Computed values

At the rev-vdW-DF2//r²SCAN+rVV10 level, the reaction O-H* + SnCl4 → O-SnCl3* + HCl (first ligand exchange) on hydroxylated m-HfO2(-111) (2.3 terminal OH nm⁻², 2.3 bridging OH nm⁻²) (1.31 nm² cell) (remark: r2SCAN+rVV10 missed its lab check on barriers; a lower path may exist) shows a reaction barrier with respect to the adsorbed initial state of 1.12 eV, a transition state energy ETS referenced to the non-interacting reactants of -0.59 eV, an Eb,rev from an intermediate state of 1.24 eV and an overall energy barrier including desorption (largest rise from any state to a subsequent one) of 1.26 eV. According to HSE, the Li_Al–Ti_Al complex in wurtzite aluminum nitride (charge -2, spin 1/2, about Cs symmetry, nucleus: Al with 4 N at 1.85 to 1.90 Å, 3.21 Å from the atom with the most spin, mean of 2 alike) has a quadrupole coupling constant CQ(²⁷Al) of -2.97 MHz, an electric field gradient asymmetry parameter of 0.68, a net spin within the atom's Voronoi cell of 0.004 electrons, a local s-channel spin population (PAW-sphere projection) of 0.001 electrons, a p-projected spin magnetization within the atom's PAW sphere of 0.001 electrons and an integrated d spin density inside the atomic PAW sphere of 0.001 electrons.